Computed values

We ran PET-OMAD-S (machine-learned potential) on KNaCdSe2 in I-4m2 and found that its bulk modulus is 21 GPa.

We ran PBEsol+SOC on AlAuScZn in #216 and found that its bulk modulus is 115 GPa.